Simulation summary

At the HSE level, TiO3H4F2 (space group P-1, No. 2) shows a calculated least direct gap of 4.65 eV.